Simulation summary

When monoclinic AuSn3As in No. 12 is calculated with r2SCAN+rVV10, the imaginary part of the interband dielectric function at 0.5 eV is 52, the imaginary part of the interband dielectric function at 0.75 eV is 38, the imaginary part of the interband dielectric function at 1 eV is 29, the imaginary part of the interband dielectric function at 1.25 eV is 30, the imaginary part of the interband dielectric function at 1.5 eV is 27 and the imaginary part of the interband dielectric function at 2 eV is 21.
We ran r²SCAN on monoclinic Ta3W in No. 8 (remark: metallic, and in good metals electrons carry most of the heat) and found that its bulk modulus divided by modulus of rigidity is 3.34, its longitudinal wave speed cL is 4.28 km/s, its transverse elastic wave velocity vt is 1.98 km/s, its average speed of sound is 2.23 km/s, its Debye temperature is 256 K and its κ_min is 0.68 W/m-K.
We ran r²SCAN on monoclinic Pd3PtSb in No. 12 and found that its DOS at the Fermi level is 0.47 per eV per atom.
We ran r²SCAN on tetragonal Sn2SbO6 in No. 136 and found that its 5s orbital population per Sn atom (occupied states) is 0.7, its EF-referenced center of mass of the occupied Sn 5s partial DOS is -9.39 eV, its 5p orbital population per Sn atom (occupied states) is 0.9, its EF-referenced center of mass of the occupied Sn 5p partial DOS is -7.04 eV, its 5s orbital population per Sb atom (occupied states) is 1.2 and its EF-referenced center of mass of the occupied Sb 5s partial DOS is -9.04 eV.